Calculated properties

antifluorite dimagnesium carbide, Sn_Mg defect, 1 in 32 by LDA (remark: doubtful: it includes the strain energy of another functional's geometry) => substitutional energy 3.00 eV